DFT results

crystal & space group & system & theory & density of states within about 0.4 eV of the Fermi level [states/eV per atom] \\
\hline
orthorhombic zirconium niobium tantalum silicide ZrNb2TaSi8 & C222 & neutral missing Si atom (v_{Si}) (next to 3 Nb, 9 Si and 2 Zr), 36 atoms per supercell & GGA-PBE & 0.324 \\
B2 AuMg & - & neutral Mg-on-Au antisite (Mg_{Au}), 32 atoms per supercell & PBE+D3 & 0.288 \\
trigonal Pt4S3Se5 & P3m1 & substitutional Sb impurity at the Pt site (Sb_{Pt}) (site 4 of 4), 1 in every 12 substituted & rev-vdW-DF2 & 0.228 \\
tetragonal intermetallic TaWMo & I4mm & - & GGA-PBE & 0.445 \\